Calculated properties

orthorhombic Tl₃F₅ in Pnma, no. 62; hybrid DFT (HSE06); calculated least direct gap: 3.11 eV; calculated band gap with spin-orbit coupling: 3.06 eV